Calculated properties

## TiPdPt2Si3Ge [#6]
DFT (PBEsol) results
lattice constant a: 5.580 Å
lattice constant b: 3.557 Å
lattice constant c: 6.188 Å
density: 9.483 g/cm³
mean distance to the nearest neighbour: 2.454 Å
β of the conventional cell: 90.54 °